| compound | symmetry | method | result |
|---|---|---|---|
| Cs₃PdF₅ (cesium palladium fluoride) | P4/mbm, No. 127 | r2SCAN+SOC | spin splitting of the valence band 0.00 meV; spin-splitting coefficient α_VB 0.00 eV Å; SOC-induced conduction-band spin splitting 0.00 meV; spin-splitting coefficient α_CB 0.00 eV Å |
| intermetallic NiRh₅In₆ | P2/m, No. 10 | DFT-r2SCAN | 400–700 nm absorption cross section per volume of a sphere in water in the small-particle limit 21 μm²/μm³; 700–1350 nm absorption cross section per volume of a sphere in water in the small-particle limit 7.3 μm²/μm³ |
| intermetallic EuCu₂ | Imma, No. 74 | DFT-r2SCAN | ħω_p 3.66 eV; √⟨v_F²⟩ 4.37 ×10⁵ m/s; figure of merit ρ_0λ 18.0 ×10⁻¹⁶ Ω m²; lowest Drude plasma frequency 3.40 eV; highest plasma frequency ω_p in any direction 4.04 eV; resistivity × MFP along the best axis 15.1 ×10⁻¹⁶ Ω m² |
| Ge₃P₂Pt | P1, No. 1 | DFT-r2SCAN | elastic constant C11 179 GPa; elastic constant C12 67.6 GPa; elastic constant C13 84.8 GPa; elastic constant C22 243 GPa; elastic constant C23 54.4 GPa; elastic constant C33 197 GPa |